We ran PET-OMat-S (machine-learned potential) on the titanium vanadium silicide Ti3VSi8 [Cm] and found that its volume is 14.1 A^3/atom.
We ran MACE-MPA-0 (machine-learned potential) on the palladium nickel silicide PdNiSi [F-43m] (remark: without LO-TO splitting) and found that its maximum zone-center phonon frequency (no LO-TO splitting) is 251 cm^-1.
When TaNO [C2/m] (-1.5% [010] uniaxial strain, lateral dimensions fixed) is calculated with PBEsol, the electron effective mass m* is 0.75 mₑ.
When the tantalum chromium carbide TaCrC2 [P4/mmm] (cell parameters taken from TaMoC2) is calculated with r2SCAN, the total magnetic moment per atom is 0.63 μB/atom.
We ran EAM (force field) on intermetallic Al3Ni2 [R-3m] (ε_biax = +1% in the (11-20) plane) and found that its volume is 14.6 A^3/atom.
We ran PBE on SrCaNCl [R3m] (ε_biax = +1.2% in the (0001) plane) and found that its cell length a is 3.829 angstrom, its cell parameter along the c axis is 20.53 angstrom, its density is 3.386 g/cc, its average distance from each atom to its closest neighbor is 2.661 angstrom, its shortest N nearest-neighbour distance is 2.514 angstrom and its longest center-to-vertex distance in the N coordination polyhedron is 2.599 angstrom.
We ran rev-vdW-DF2 on Pb2CGe [P3m1] and found that its formation energy per atom is 0.96 eV per atom.
We ran PET-MAD-S 1.6 (machine-learned potential) on CdMgPF [P-6m2] and found that its volume is 20.5 A^3/atom.
As measured, SiO2 (amorphous) has an electron mass of 0.5 m_e (film, tunnelling effective mass, thermally grown thin oxide, Fowler-Nordheim tunnelling). We ran r2SCAN on high tridymite (SiO2) (ε_biax = -0.8% in the (10-10) plane) and found that its electron effective mass m* is 0.61 mₑ.
We ran HSE06 on 1T-TiS2 and found that its computed minimum direct band gap is 1.097 eV.
As measured, BN (F-43m) has a bulk modulus of 369 GPa (cubic). When BN [F-43m] is calculated with PBEsol, the K_0 is 388 GPa.
We ran PBE on Sn3Si4Ge7 [R3m] and found that its cell length a is 4.144 angstrom, its cell parameter along the c axis is 71.20 angstrom, its density is 4.595 g/cc, its average distance from each atom to its closest neighbor is 2.496 angstrom, its shortest Si nearest-neighbour distance is 2.415 angstrom and its longest center-to-vertex distance in the Si coordination polyhedron is 2.505 angstrom.
When ZrSSe [P-3m1] (on the lattice of SnSSe) is calculated with PBE+D3(BJ) (remark: doubtful: differences from other cells or methods may come from unequal k-meshes, smearings or other settings), the Hill shear modulus is 23.77 GPa, the E_Hill is 56.76 GPa, the elastic stiffness c11 is 110.4 GPa, the elastic stiffness c12 is 18.55 GPa, the elastic stiffness c13 is 6.32 GPa and the elastic stiffness c33 is 36.81 GPa.
When Ba2ScSbO6 [P4/mmm] is calculated with PBEsol, the elastic stiffness c33 is 253.5 GPa, the elastic stiffness c44 is 87.74 GPa, the Poisson's ratio from the Hill-averaged bulk and shear moduli is 0.229, the longitudinal wave velocity of the polycrystalline aggregate is 6.446 km/s, the transverse elastic wave velocity in the polycrystal is 3.822 km/s and the Debye temperature Θ_D from the average sound velocity is 525.1 K.
When Ge2Si [Imm2] is calculated with PBE (remark: doubtful), the electron effective mass m* is 0.13 mₑ.
We ran WC on intermetallic AuIn4 [Ccce] (ε_biax = -2% in the (010) plane) and found that its DOS within ~0.2 eV of E_F is 0.412 states/eV per atom.
When MgMnF4 [P4/mmm] is calculated with r2SCAN+rVV10, the largest on-site spin moment is 4.387 μB.
When the tin zinc titanium oxide SnZn3Ti4O12 [Im-3] is calculated with HSE06, the computed minimum direct band gap is 2.284 eV.
We ran PBEsol on scheelite SrWO4 [I41/a] (+1.2% uniaxial strain along [001]) and found that its directionally averaged hole effective mass (harmonic mean) is 2.401 mₑ, its strain-induced change in total energy is 0.431 meV/atom and its uniaxial tensile stress (negative in compression) is 0.993 GPa.
We ran LDA on Al2CoNi [P4/mmm] and found that its volume is 11.2 A^3/atom.
When Cu3TaTe3Se [R3m] (ε_biax = -2.4% in the (10-10) plane) is calculated with PBEsol, the cell parameter along the c axis is 9.954 angstrom, the density is 7.336 g/cc, the average distance from each atom to its closest neighbor is 2.473 angstrom and the longest center-to-vertex distance in the Cu coordination polyhedron is 2.943 angstrom.
When intermetallic LuAlSn [Imma] is calculated with PBE, the cell length a is 5.419 angstrom, the unit-cell parameter b is 6.253 angstrom, the cell parameter along the c axis is 8.027 angstrom, the density is 7.830 g/cc and the average distance from each atom to its closest neighbor is 2.927 angstrom.
When PtCo3GeS2 [R-3m] is calculated with MACE-MPA-0 (machine-learned potential), the volume is 14.2 A^3/atom.
We ran PET-OMat-S (machine-learned potential) on the aluminum indium nitride Al4InN5 [R-3m] and found that its elastic stiffness c44 is 144.8 GPa.